Simulation summary

tetragonal BaMgZnGa2 in I-4m2 by PBEsol → density of states within about 0.4 eV of the Fermi level 0.486 states/eV per atom
Ti4SnSe6Te4 in P3m1, on the lattice of Hf4SnSe6Te4 by SG4 → density of states within about 0.4 eV of the Fermi level 0.593 states/eV per atom
tetragonal Sr7Bi3O2 in I4/mmm by HSE03 → density of states within about 0.4 eV of the Fermi level 0.359 states/eV per atom
BiO2 in Fm-3m by AM05 → density of states within about 0.4 eV of the Fermi level 0.574 states/eV per atom
triclinic ordered Pd5Se0.5S3.5 in P1, +2% uniaxial strain along [010] by HSE06 → density of states within about 0.4 eV of the Fermi level 0.320 states/eV per atom
monoclinic CoNi7Si2Ge2 in Pm, at 15 GPa by PBEsol → density of states within about 0.4 eV of the Fermi level 0.438 states/eV per atom
CoPtPdCu in P4mm, spins parallel by rev-vdW-DF2 → density of states within about 0.4 eV of the Fermi level 0.917 states/eV per atom, spin polarisation near the Fermi level -48.97 %, largest spin moment on one atom 1.930 μB
R-phase NiTi in P-3 by vdW-DF-cx → density of states within about 0.4 eV of the Fermi level 1.212 states/eV per atom
orthorhombic ordered CdSnSe1.75Te0.25 in Pmm2, on the lattice of Cd4Zn4Se7Te by PBEsol → density of states within about 0.4 eV of the Fermi level 0.317 states/eV per atom
triclinic Zr4Pt2NiPd in P1 by r²SCAN+rVV10 → density of states within about 0.4 eV of the Fermi level 0.745 states/eV per atom
orthorhombic MgSc5Cu3Ni3 in Imm2 by MS-B86bl → density of states within about 0.4 eV of the Fermi level 0.640 states/eV per atom
hexagonal TaWMo2Co12 in P-6m2 by optPBE-vdW → density of states within about 0.4 eV of the Fermi level 0.916 states/eV per atom, spin polarisation near the Fermi level -3.99 %, largest spin moment on one atom 0.348 μB
monoclinic NiPtAg4Cu10 in Pm, -3% uniaxial strain along [001] by r²SCAN+SOC → density of states within about 0.4 eV of the Fermi level 0.376 states/eV per atom
Mo3TaS7Te in Pm by r²SCAN+D3(BJ) → density of states within about 0.4 eV of the Fermi level 0.289 states/eV per atom
Mo3ReS6Te2 in Cm, at 4 GPa by rev-vdW-DF2 → density of states within about 0.4 eV of the Fermi level 0.256 states/eV per atom
trigonal Sc3Ni2Cu in P-3m1, -1.6% biaxial strain in the (0001) plane by PBEsol → density of states within about 0.4 eV of the Fermi level 0.705 states/eV per atom, energy relative to the unstrained cell 4.692 meV/atom, mean in-plane stress, positive in tension -3.156 GPa